formula & space group & system & functional & remark & result \\
\hline
wz-GaN with a cation-site Lu concentration of 8.33% & - & (0001) film, in-plane biaxial strain 0%, a single quasi-random Ga44Lu4N48 configuration & r2SCAN+rVV10 & - & effective coordination number of Ga 4.0; mean bond length of Ga 1.951 Å; effective coordination number of Lu 4.0; mean bond length of Lu 2.145 Å; effective coordination number of N 3.9; mean bond length of N 1.959 Å \\
gaseous Si(CF3)4 & - & name: tetrakis(trifluoromethyl)silane & ωB97M-V//ωB97X-D3(BJ) & not checked against measurements & anion vertical detachment energy 3.25 eV \\
the reaction CH3C(O)2CHC(CH2)O* + O* → CH3C(O)2CHC(CH)O* + OH* on Ru(10-15) & - & - & rev-vdW-DF2 & - & C-H distance in the transition state (breaking bond) 1.56 Å; H-O distance in the transition state (forming bond) 1.13 Å; magnitude of the transition state's imaginary frequency (rigid slab) 1001 cm-1; net Bader charge on the adsorbate in the transition state -2.29 e; zero-point correction to the forward barrier -0.18 eV \\
titanium disilicide & Fddd, #70 & self-supporting film (orientation (001), thickness 0.64 nm), slab of 3 atomic planes plus an ordered array of 5.1 fluorine adatoms per nm² on the upper face, indexed with a shortest and c longest & RPBE on rescaled r2SCAN geometries & not checked against measurements & adsorption energy per F atom (against ½ F2, negative if bound, without zero-point energy) -4.20 eV \\
low-density a-InGaZnO4 model with ρ = 5.24 g·cm⁻³ & - & Ga atom (bonded to 4 O at 1.79 to 1.91 Å), defect-free, melt-quenched sample 8 & LAK on r2SCAN geometries & such values missed their lab check; a learned potential made the glass & quadrupole coupling C_Q of ⁷¹Ga -22.1 MHz \\
amorphous In-Ga-Zn-O (In:Ga:Zn = 2:2:1) & - & In atom (neighbours O at 2.12, 2.16, 2.16 and 2.18 Å; H at 1.75 Å; nearest metal Ga at 3.24 Å; 1.75 Å from the defect) at interstitial H (charge -1; as H on metal; nearest metals In at 1.7 Å, Ga at 2.5 Å, Ga at 2.6 Å, Zn at 3.2 Å and Ga at 3.3 Å) & LAK on r2SCAN geometries & such values missed their lab check, which had only other elements; a learned potential made the glass; usually not the lowest form at this charge; includes a lasting rearrangement of the glass & quadrupole coupling C_Q of ¹¹⁵In -374 MHz; field-gradient asymmetry η 0.37 \\
La-doped anatase TiO2 with 2 La substituting for Ti and 1 oxygen vacancy per 12 formula units & - & minimum-energy configuration among those examined, symmetry P1, at zero applied stress & r2SCAN+rVV10 & not checked against measurements; the anatase cell is partly reconstructed & mean bond length of La 2.440 Å; shortest bond of La 2.276 Å; effective coordination number of La 6.2; largest displacement of La from its ideal site 0.85 Å; mean bond length of Ti 1.909 Å; shortest bond of Ti 1.738 Å \\
elementary step CH3CH2I* + * → CH3CHI* + H* on Cu(111) & - & - & r2SCAN+rVV10//rev-vdW-DF2 & the same calculation in rev-vdW-DF2 missed its lab check & activation barrier from the adsorbed reactant 1.41 eV; energy of the transition state relative to the gas-phase reactant 0.53 eV \\
C2H4 adsorbed on the hydrogen-terminated Si0.5Ge0.5(100) surface with a (2×1) dimer reconstruction and a single H on each dimer atom & - & coverage 0.82 per nm², reacted: C2H5 (with H from the surface, on Si) & RPBE-D3//r2SCAN+rVV10 & not checked against measurements; one random arrangement of the alloy; other products may be lower & reactive adsorption energy from the gas (negative if exothermic) -1.46 eV \\
boron nitride & F-43m, #216 & boron–nitrogen divacancy (V_B–V_N), most stable geometry for each charge state & DD-r2SCAN & not checked against measurements & lowest principal value of the elastic dipole (positive if it expands the crystal) (charge -1, Fermi level at the valence band top) -9.0 eV; middle principal value of the elastic dipole (positive if it expands the crystal) (charge -1, Fermi level at the valence band top) -0.2 eV; highest principal value of the elastic dipole (positive if it expands the crystal) (charge -1, Fermi level at the valence band top) 1.9 eV \\
otherwise H-covered Si(001)-2×1 & - & reaction SiH3CH3(g) → SiH2CH3* + H* (dissociative adsorption) at the two atoms of one dimer (bare Si and bare Si), 2.36 nm² cell & HSE06-D3(BJ)//r2SCAN+rVV10 with a CCSD(T) cluster correction & r2SCAN+rVV10 missed its lab check on barriers & activation barrier (from the adsorbed state) 0.32 eV; transition-state energy (relative to the separated reactants) -0.09 eV; reverse barrier 2.32 eV \\
unsupported 8-cation-layer HfO2 (-101) slab cleaved from the monoclinic P21/c phase & - & clean slab with optimized in-plane lattice vectors, areas as cleaved & HSE06 on r2SCAN+rVV10 geometries & not checked against measurements & surface energy (mean of both faces) 1.40 J/m2; energy relative to the bulk monoclinic (P21/c) phase 378.2 meV per cation; magnitude of the difference between its faces' vacuum levels 0.00 eV \\
ion-pair dissociation of gaseous WI into W⁺ and I⁻ by electron impact & - & - & CCSD(T)//ωB97X-D3(BJ) & not checked against measurements; includes a large, rough spin-orbit shift & thermochemical threshold energy at 0 K 7.52 eV \\
CaPdIn4 & Cmcm & r2SCAN structure, axes a < c < b & r2SCAN & - & ballistic conductance per area (across the (111) plane) 0.498 ×10¹⁵ S/m² \\
the gas-phase oxidative addition Ir(MeCp) + SiH2Cl2 → IrH(SiHCl2)(MeCp) & - & - & ωB97X-D3(BJ) & - & Si-H distance (broken bond, in the product) 2.45 Å; Si-H Mayer bond order (broken bond, in the product) 0.10; Ir-Si distance (new bond in the product) 2.23 Å; Ir-Si Mayer bond order (new bond in the product) 1.09; Ir-H distance (new bond in the product) 1.60 Å; Ir-H Mayer bond order (new bond in the product) 0.83 \\
GaAs (F-43m) with Cd on 6.25% of the Ga sites (1.4×10²¹ cm⁻³) & - & periodic array of neutral dopants, at the undoped r2SCAN lattice, no spin-orbit coupling & LAK on r2SCAN geometries & not checked against measurements & band velocity relative to the undoped band's (corrected for the array's band folding, at the Fermi surface) 0.95; spectral weight kept by the unfolded band (at the Fermi surface) 75 %; share of the band on Cd (at the Fermi surface) 6.4 %; share of the band on the replaced atom before doping (at the Fermi surface) 1.8 % \\
Al(acac)I2* → AlI2* + acac* on the Al/Co-terminated CoAl(110) surface & - & acac: acetylacetonate & harmonic transition-state theory on r2SCAN+rVV10//rev-vdW-DF2 & the same calculation in rev-vdW-DF2 missed its lab check on barriers; a bond is so stretched that an adsorbate may be little more than its pieces; the program warned about an electronic state; the barrier may be far too high, as the path may not begin at the reactant's lowest pose; the slab's lower magnetic state isn't used & log10 of the backward rate constant in s⁻¹ (300 °C, per site at unit coverages) 5.6 \\
α-quartz silicon(IV) oxide & P3221, #154 & Zr_i migration, path: the lowest for long-range travel along one line, charge +2 & PBEsol & the supercell may bias an open shell's anisotropy; not checked against measurements & lowest principal value of the saddle's elastic dipole less the ground state's orientation average (positive if it expands the crystal) -2.2 eV; middle principal value of the saddle's elastic dipole less the ground state's orientation average (positive if it expands the crystal) 1.3 eV; highest principal value of the saddle's elastic dipole less the ground state's orientation average (positive if it expands the crystal) 4.7 eV \\
gas-phase reaction SiH2(NEt2)2 → SiH2(NHEt)(NEt2) + C2H4 & - & - & r2SCAN-D4//PBE0-D3(BJ) & not checked against measurements & activation enthalpy at 298 K (one step) 275.2 kJ/mol \\
an isolated pair of neutral Sc and Pb atoms & - & lowest electronic state found, relative to the separate atoms & scalar-relativistic Hartree-Fock & not checked against measurements; lacks spin-orbit coupling, which matters here & interaction energy (1.6 Å apart) 22.48 eV; interaction energy (1.8 Å apart) 11.22 eV; interaction energy (2 Å apart) 5.682 eV; interaction energy (2.2 Å apart) 2.218 eV; interaction energy (2.4 Å apart) 0.444 eV; interaction energy (2.6 Å apart) -0.405 eV \\
amorphous Ga-Zn-O with Ga:Zn = 5:1 & - & Ga atom (bonded to 5 O; 3.50 Å from the defect) at an O vacancy (charge +2; the missing O was bonded to 3 Ga; nearest metals Ga at 2.3 Å, Ga at 2.3 Å, Ga at 2.6 Å, Ga at 2.8 Å and Ga at 3.5 Å) & r2SCAN & not checked against measurements; a learned potential made the glass; without the cell's charged background, about 0.2 eV higher per unit of positive charge; with the core hole its sign may differ & initial-state Ga 1s binding-energy shift (relative to its element's mean in the defect-free film) 0.19 eV; initial-state Ga 1s binding-energy shift (relative to the same atom without the defect) -0.01 eV \\
hydroxylated m-ZrO2(-111) with 4.5 × 10¹⁴ bridging OH/cm² & - & HfCl4 adsorbed on a full inhibitor layer of aniline (bound by aniline + OH* → C6H6N* + H2O; 2.3 per nm²), surface cell area 1.33 nm² & transition-state theory on ωB97M-V//r2SCAN+rVV10 & not checked against measurements; with estimated vibrations & Arrhenius activation energy of molecular desorption (250 °C) 1.89 eV; log10 of the rate constant of molecular desorption in s⁻¹ (150 °C) -5.3; log10 of the rate constant of molecular desorption in s⁻¹ (250 °C) -1.0; log10 of the rate constant of molecular desorption in s⁻¹ (350 °C) 1.9 \\
an isolated pair of neutral Zr and Os atoms & - & lowest electronic state found, relative to the separate atoms & scalar-relativistic MP2 & not checked against measurements; lacks spin-orbit coupling, which matters here; less sure, as one determinant describes the pair poorly; far from CCSD(T), as second order isn't enough & interaction energy (1.5 Å apart) 9.076 eV \\
a-SiC:H with 42 at.% H (modeled as Si40C44H60) & - & reaction Si-H + H2O → Si-OH + H2 of one molecule with one Si-H bond, for one 1.49 Å bond picked to give a low-energy transition state, where H bonded to 1 Si is displaced from a four-coordinate Si (H at 1.49 Å, C at 1.85, 1.93 and 1.97 Å) & r2SCAN+rVV10 & barely checked against measurements; the glass is a bond-switching model; probably about 0.2 eV too low, to judge by coupled cluster on molecules & transition-state energy (relative to the free gas and the empty glass) 1.15 eV; activation barrier (from the molecule's lowest state beside the bond) 1.44 eV \\